First-principles data

Crystal; Space group; Case; Functional; Volume [A^3/atom]
In2SnTeO8; Cmmm; at 6 GPa; MACE-MPA-0+D3(BJ) (machine-learned potential); 12.2